First-principles data

According to r²SCAN+rVV10, the etch reaction CoCl2(s) + 2 NMe3(g) → CoCl2(NMe3)2(g) of CoCl₂ bulk phase (R-3m) has a total reaction energy per atom removed of -0.46 eV.

According to RPBE//r²SCAN+rVV10, the reaction Hf* + 4 F* + 2 Ga(NMe2)3(g) → Hf vacancy + HfF2(NMe2)2(g) + 2 GaF(NMe2)2(g) at a top Hf atom (originally bonded to 6 F) on HfF₄(100) surface (1.52 nm² supercell) (remark: r2SCAN+rVV10 missed its lab check on which materials etch) has a total reaction energy per atom removed of 1.42 eV.

According to HSE06-D3(BJ)//r²SCAN+rVV10, the reaction In* + 3 F* + 2 HBr(g) → In vacancy + InFBr2(g) + 2 HF(g) at a top In atom (originally bonded to 6 F) on InF₃(011̄2) surface (1.17 nm² supercell) (remark: r2SCAN+rVV10 missed its lab check on which materials etch) has a total reaction energy per atom removed of 2.96 eV.

At the rev-vdW-DF2//r²SCAN+rVV10 level, the reaction Al* + 3 F* + 3 Sn(acac)2(g) → Al vacancy + Al(acac)3(g) + 3 SnF(acac)(g) at a top Al atom (originally bonded to 5 F) on α-AlF₃(112̄0) slab (1.39 nm² supercell) (remark: r2SCAN+rVV10 missed its lab check on which materials etch) shows a total reaction energy per atom removed of 1.83 eV.

According to RPBE//r²SCAN+rVV10, the reaction Sc* + 3 F* + 2 CH4(g) → Sc vacancy + ScF(CH3)2(g) + 2 HF(g) at a top Sc atom (originally bonded to 5 F) on ScF₃(100) at its fivefold site (1.62 nm² supercell) (remark: r2SCAN+rVV10 missed its lab check on which materials etch; the vacancy's form may be peculiar to r2SCAN+rVV10) has a total reaction energy per atom removed of 9.86 eV.

At the ωB97M-V//r²SCAN+rVV10 level, the reaction La* + 3 Cl* + 2 iPrOH(g) → La vacancy + LaCl(OiPr)2(g) + 2 HCl(g) at a top La atom (originally bonded to 8 Cl) on LaCl₃(101̄0) surface (1.96 nm² supercell) (remark: r2SCAN+rVV10 missed its lab check on which materials etch) shows a total reaction energy per atom removed of 6.44 eV.

At the r²SCAN+rVV10 level, the reaction Sn* + 4 F* + 2 HCOOH(g) → Sn vacancy + SnF2(HCOO)2(g) + 2 HF(g) at a top Sn atom (originally bonded to 5 O and 1 F) on fluorinated rutile SnO2(110), with 9.3 F per nm² (1.29 nm² cell) (remark: this method missed its lab check on which materials etch; sensitive to the slab's thickness) shows a total reaction energy per atom removed of 5.38 eV.

At the RPBE//r²SCAN+rVV10 level, the reaction La* + 3 F* + 2 CH4(g) → La vacancy + LaF(CH3)2(g) + 2 HF(g) at a top La atom (originally bonded to 9 F) on LaF3(0001) (1.33 nm² cell) (remark: r2SCAN+rVV10 missed its lab check on which materials etch) shows a total reaction energy per atom removed of 8.64 eV.

According to RPBE//r²SCAN+rVV10, the reaction Hf* + 4 F* + 3 HNMe2(g) → Hf vacancy + HfF(NMe2)3(g) + 3 HF(g) at a top Hf atom (originally bonded to already come out onto the surface, 6.3 Å from its site, and has 6 F) on fluorine-terminated m-HfO₂(1̄11) with a F surface density of 18.3 nm⁻² (rebuilt surface structure, A_cell = 1.31 nm²) (remark: r2SCAN+rVV10 missed its lab check on which materials etch; the surface has many rebuilt forms, and lower ones may exist; the surface is metastable, as it has a lower form) has a total reaction energy per atom removed of 4.80 eV.

At the r²SCAN+rVV10 level, the etch reaction Ru(s) + 2 HCl(g) + 2 PMe3(g) → RuCl2(PMe3)2(g) + H2(g) of Ru(s) (P63/mmc) shows a total reaction energy per atom removed of -1.53 eV.

At the RPBE//r²SCAN+rVV10 level, the reaction Mn* + 2 Cl* + NH3(g) → Mn vacancy + MnCl2(NH3)(g) at a top Mn atom (originally bonded to 5 Cl) on MnCl₂(101̄4) surface (1.58 nm² supercell) (remark: not checked against measurements) shows a total reaction energy per atom removed of 0.29 eV.

According to HSE06-D3(BJ)//r²SCAN+rVV10, the reaction Hf* + 4 F* + NH3(g) → Hf vacancy + HfF4(NH3)(g) at a top Hf atom (originally bonded to 5 F and 1 O) on amorphous-phase HfO₂, θ(F) = 6.7 nm⁻² (1.19 nm² supercell) (remark: not checked against measurements; one patch of a glass that a learned potential made; the surface is metastable, as it has a lower form) has a total reaction energy per atom removed of 2.92 eV.

According to ωB97M-V//r²SCAN+rVV10, the etch reaction ZnO(s) + 2 iPrOH(g) → Zn(OiPr)2(g) + H2O(g) of ZnO bulk phase (P63mc) (remark: only r2SCAN+rVV10 has a lab check's verdict) has a total reaction energy per atom removed of 2.06 eV.

At the ωB97M-V//r²SCAN+rVV10 level, the reaction Zr* + 4 F* + 3 CH4(g) → Zr vacancy + ZrF(CH3)3(g) + 3 HF(g) at a top Zr atom (originally bonded to 6 F) on amorphous ZrF4 (1.39 nm² cell) (remark: r2SCAN+rVV10 missed its lab check on which materials etch; one site of one small amorphous model) shows a total reaction energy per atom removed of 10.26 eV.

According to rev-vdW-DF2//r²SCAN+rVV10, the reaction Ga* + 3 F* + 2 CH4(g) → Ga vacancy + GaF(CH3)2(g) + 2 HF(g) at a top Ga atom (originally bonded to 6 F) on GaF₃(011̄2) (6-fold coordinated site) (2.01 nm² supercell) (remark: r2SCAN+rVV10 missed its lab check on which materials etch) has a total reaction energy per atom removed of 5.10 eV.

At the ωB97M-V//r²SCAN+rVV10 level, the reaction Al* + 3 F* + 2 NH3(g) → Al vacancy + AlF3(NH3)2(g) at a top Al atom (originally bonded to 3 F and 3 O) on fluorinated alpha-Al₂O₃(0001), 10.2 F/nm² (rebuilt surface structure, A_cell = 1.37 nm²) (remark: not checked against measurements; the starting site has a lower form; the surface has many rebuilt forms, and lower ones may exist) shows a total reaction energy per atom removed of 1.87 eV.